DFT results

[r2SCAN meta-GGA] BaSrBi in I4/mmm, element: F: mean binding energy of F in the voids = 5.94 eV per atom, swelling on filling with F = 4.7 %, F atoms taken up per formula unit = 1, energy above rivals once filled with F = 70 meV per atom, mean binding energy of the F that fills it = 5.94 eV
[HSE06 hybrid DFT] Be11SiB2C4 in Pmmn: calculated band gap = 0.72 eV
[r2SCAN meta-GGA] Na2CaTi2O5 in C2/m: calculated band gap = 0.16 eV
[r²SCANh] NaLiGeF6 in R3: formation energy = -2.96 eV/atom
[DFT (PBE)] CeMg5As4 in C2/m: volume = 23.1 Å³/atom
[r2SCAN meta-GGA] CsCu(OH)3 in Cmcm: formation energy = -1.10 eV/atom
[HSE06 hybrid DFT] KAgF2 in R-3m: calculated band gap = 3.74 eV
[r2SCAN meta-GGA] TiNiP in P63/mmc, spin-unpolarized: formation energy = -0.99 eV/atom
[r²SCANh] NaLi2MgAlS4 in P21: calculated band gap = 4.98 eV
[r2SCAN meta-GGA] KB2O3F in P321: magnetic moment = 0.00 μB/atom
[HSE06 hybrid DFT] full-Heusler Fe2NbAl: calculated band gap = 1.18 eV
[r2SCAN meta-GGA] Mn3C in Pnma: density = 6.84 g/cm³, energy above competing phases = 98 meV/atom, cohesive energy = 4.30 eV/atom, states at Fermi level = 0.54 per eV per atom [experiment: density 7.53 g/cm³ (X-ray)]